Calculated properties

crystal & space group & system & functional & remark & result \\
\hline
HNbSSe & R3m, no. 160 & -4.5% uniaxial strain along [11-20], other dimensions held & HSE06+D3 & - & calculated smallest direct gap 3.000 eV; hole mass (harmonic mean over directions) 0.654 m_e; energy relative to the unstrained cell 26.32 meV/atom; uniaxial stress, positive in tension -12.48 GPa \\
C$_3$S$_2$Ti$_6$ & C2/m, no. 12 & +1% biaxial strain in the (100) plane & GGA-PBEsol & - & volume 13 Å³ per atom \\
Pt3Ge & I4/mcm & at 9 GPa & GGA-PBEsol & doubtful: the average over energy may be far from the value at the Fermi level itself, and can even change the other way & density of states within about 0.2 eV of the Fermi level 0.237 states/eV per atom \\
CaPdSn$_2$ intermetallic & Cmcm, no. 63 & at 4 GPa & r²SCAN & - & density of states within about 0.2 eV of the Fermi level 0.307 states/eV per atom \\
CoNi$_2$Cu$_3$Al$_6$ intermetallic & Pm, no. 6 & - & HSE & - & net moment 0.1 μB per atom \\
ordered PbGe$_{0.25}$Si$_{1.75}$ & P3m1, no. 156 & on the lattice of Sn4GeSi7 & LDA & - & density of states within about 0.4 eV of the Fermi level 0.280 states/eV per atom \\
ordered LaAl$_{0.75}$In$_{0.25}$ & C2/m, no. 12 & - & r²SCAN & - & elastic Debye temperature 268.8 K \\
GeTe$_3$Tl & P2$_1$/m, no. 11 & - & PET-OMat-S (machine-learned potential) & - & volume 32 Å³ per atom \\
ordered CrTeBr$_{0.5}$I$_{0.5}$ & Pmm2, no. 25 & spins alternating (110) planes & MS0 & - & largest spin moment on one atom 3.034 μB \\
C$_3$SiTaTi$_5$ & P3m1, no. 156 & - & HSE & - & calculated band gap 0.0 eV \\
GeMg$_2$O$_6$Ti & C2/m, no. 12 & - & PBE0 & - & calculated band gap 4.7 eV \\
TaCoPd$_6$ intermetallic & P$\bar{6}$m2, no. 187 & - & HSE & - & calculated band gap 0.0 eV \\
AsSc$_4$Te$_2$Ti & P2/m, no. 10 & - & PET-OMat-S (machine-learned potential) & not the ground state & lowest optical phonon at the zone centre (negative if imaginary) -74.40 cm⁻¹ \\
ordered Pb$_2$SnSe$_{2.5}$Te$_{0.5}$ & P3m1, no. 156 & +2.4% shear strain between [1-100] and [11-20] & GGA-PBEsol & - & energy relative to the unstrained cell 1.625 meV/atom; shear stress 0.760 GPa \\
ordered Si$_{0.5}$Ge$_{0.5}$C & P3m1, no. 156 & at 8 GPa & SevenNet-l3i5 (machine-learned potential) & - & volume 11 Å³ per atom \\
MgErIr$_4$ intermetallic & F$\bar{4}$3m, no. 216 & - & GGA-PBEsol & - & net moment 0.5 μB per atom \\